rev-vdW-DF2 run on the reaction CH2CHCH(CH2)O* → CH2CHCHCH2* + O* on Ir(100) (remark: not checked against measurements) finished: ΔE of reaction with adsorbates at infinite separation = -0.58 eV
RPBE//rev-vdW-DF2 run on the reaction SiH2C(CH3)(NCH3)2* → Me-amd* + SiH2* on Ni/Si-terminated NiSi(010) (axes b < a < c), Me-amd: N,N'-dimethylacetamidinate (remark: not checked against measurements) finished: ΔE of reaction with adsorbates at infinite separation = -1.24 eV
optB88-vdW//rev-vdW-DF2 run on surface reaction CHCHCC* → C2H2* + C2* on η2 CuAl(001) (Al/Cu termination, b < c < a setting) (remark: not checked against measurements) finished: ΔE of reaction with adsorbates at infinite separation = 0.37 eV
r²SCAN+rVV10 run on otherwise adsorbate-free Ge(001)-(2×1), reaction SiH2CH3* → SiH(CH3)* + H* (decomposition of an adsorbed fragment; the group's H moves to a surface Ge atom that is bonded to its site, and its Si atom bonds to a surface Ge atom that is bonded to its site) at neighbouring atoms of two dimers in one row (Ge-SiH2CH3 and Ge-H), surface cell area 2.56 nm² (remark: not checked against measurements; the reference surface relaxed to a lower form) finished: energy of reaction to the product, lowest-energy site found = -0.09 eV